crystal; system; method; remark; result
amorphous InGaZnO4 (cooled at 270 K/ps); "In atom (bonded to 5 O; 3.90 Å from the defect) at interstitial H (charge +1; as a hydroxyl; nearest metals Zn at 2.5 Å, In at 2.8 Å, In at 2.8 Å, Ga at 3.0 Å and In at 3.1 Å)"; LAK on r2SCAN geometries; "such values missed their lab check, which had only other elements; a learned potential made the glass"; ¹¹⁵In quadrupolar coupling constant C_Q -215 MHz
amorphous In-Ga-Zn-O (In:Ga:Zn = 3:1:2); In atom (bonded to 5 O at 2.11 to 2.31 Å), non-defective cell, melt-quench realization 5; LAK on r2SCAN geometries; "such values missed their lab check, which had only other elements; a learned potential made the glass"; ¹¹⁵In quadrupolar coupling constant C_Q -153 MHz
amorphous In-Ga-Zn-O (In:Ga:Zn = 2:1:1); "In atom (neighbours O at 2.06, 2.16, 2.17 and 2.21 Å; H at 1.78 Å; nearest metal Zn at 3.09 Å; 1.78 Å from the defect) at interstitial H (charge -1; as H on metal; nearest metals In at 1.8 Å, In at 2.3 Å, Zn at 2.4 Å, Zn at 3.0 Å and Zn at 3.1 Å)"; LAK on r2SCAN geometries; "such values missed their lab check, which had only other elements; a learned potential made the glass; usually not the lowest form at this charge"; "¹¹⁵In quadrupolar coupling constant C_Q 196 MHz; quadrupole asymmetry parameter η 0.71"
amorphous In-Ga-Zn-O (In:Ga:Zn = 2:1:2); In atom (bonded to 5 O at 2.08 to 2.16 Å), non-defective cell, melt-quench realization 2; HSE06 on r2SCAN geometries; "such values missed their lab check, which had only other elements; a learned potential made the glass"; ¹¹⁵In quadrupolar coupling constant C_Q 109 MHz
amorphous In-Ga oxide (In:Ga = 3:1); In atom (bonded to 5 O at 2.07 to 2.27 Å), defect-free, quenched sample 2; r²SCAN; "such values missed their lab check, which had only other elements; a learned potential made the glass"; "¹¹⁵In quadrupolar coupling constant C_Q -163 MHz; quadrupole asymmetry parameter η 0.67"
amorphous In2O3; In atom (bonded to 6 O at 2.19 to 2.26 Å), defect-free, quenched sample 3; r2SCAN with semicore states; "such values missed their lab check, which had only other elements; a learned potential made the glass"; ¹¹⁵In quadrupolar coupling constant C_Q -88 MHz
amorphous In-Ga-Zn-O (In:Ga:Zn = 4:2:3); "In atom (bonded to 6 O; 3.87 Å from the defect) at an O vacancy holding one H (charge +1; as H on metal; the missing O was bonded to 3 In; nearest metals In at 2.1 Å, In at 2.2 Å, In at 2.4 Å, In at 3.1 Å and In at 3.2 Å)"; r²SCAN; "such values missed their lab check, which had only other elements; a learned potential made the glass"; "¹¹⁵In quadrupolar coupling constant C_Q -286 MHz; quadrupole asymmetry parameter η 0.72"